Calculated properties

| Crystal | Symmetry | Case | Functional | Ionisation energy [eV] |
|---|---|---|---|---|
| orthorhombic InGa$_{2}$P$_{2}$As(100) surface | Imm2 | 4.0 Å slab | BLYP | 4.95 |
| trigonal InGaAlAs$_{3}$(11$\bar{2}$0) surface | P3m1 | 4.1 Å slab | PBE+D3(BJ) | 5.34 |